optB88-vdW run on CdMnO₂ (P3m1, No. 156) (remark: not the ground state) finished: average DOS within approximately ±0.4 eV of the Fermi level = 0.170 states/eV per atom, spin polarisation in the vicinity of the Fermi level = 55.88 %, largest local spin magnetic moment μ_spin = 4.365 μB
PBE+D3(BJ) run on InGaSSe, 2D form, two layers, turned 180°, Se over a hollow finished: lattice parameter a = 3.803 Å, ⟨d_NN⟩ = 2.513 Å, thickness between the outermost atoms = 13.05 Å, center-to-center interlayer distance = 8.010 Å
MS2 run on CdCl₂, 2D form, two layers, turned 180°, Cl over Cd finished: ionization potential = 8.25 eV
PW91 run on NiAs-type MoN (P63/mmc) finished: heat of formation = -0.46 eV/atom [lab value: MoN (phase not stated): formation enthalpy = -17 kcal/mol]
DFT-LDA run on SnS2, sheet finished: heat of formation = -0.49 eV/atom
PET-OMAD-S (machine-learned potential) run on PdIr (P-6m2), 1 + 1 superlattice finished: heat of formation = 0.15 eV/atom
DFT-LDA run on ordered GaP₀.₅Sb₀.₅ (R3m, No. 160) finished: calculated band gap = 0.00 eV
GGA-PBEsol run on CoPtNi (P3m1) finished: total magnetic moment per atom = 0.92 μ_B/atom
GGA-PBE run on A15 Nb₃Sb finished: density ρ = 8.979 g/cm3, ⟨d_NN⟩ = 2.724 Å, lattice parameter a = 5.291 Å, average distance from Sb to its 12 nearest neighbors = 2.958 Å [lab value: density = 8.83 g/cm³ (β-W), a = 5.262 Å (A15)]
SCAN run on ordered W₀.₅Mo₀.₅S₂ (P6̄m2, No. 187) (remark: doubtful: it includes the strain energy of another functional's geometry) finished: heat of formation = -0.91 eV/atom
GGA-PBE run on Pb₂ZrRuO₆ (R3m, No. 160) finished: volume per atom = 13.7 Å³/atom
GGA-PBE run on ordered AlSb₀.₅As₀.₅ (P4̄m2, No. 115), 2 + 2 superlattice finished: orientationally averaged effective hole mass (harmonic average) = 0.186 m₀